At the HSE06 on r2SCAN geometries level, an O atom (bonded to 1 In and 2 Ga; 2.89 Å from the defect) at an O vacancy (charge +2; the missing O was bonded to 2 In and 1 Ga; nearest metals In at 2.3 Å, Ga at 2.9 Å, In at 3.0 Å, Ga at 3.7 Å and Ga at 3.8 Å) in amorphous InGaZnO4 (remark: such values missed their lab check; a learned potential made the glass) shows a ¹⁷O quadrupole coupling constant (C_Q) of 4.74 MHz.